Mg₃S₂Se(0 1 0) surface (space group Immm), d_slab = 5.3 Å / PBEsol / ionisation energy: 5.29 eV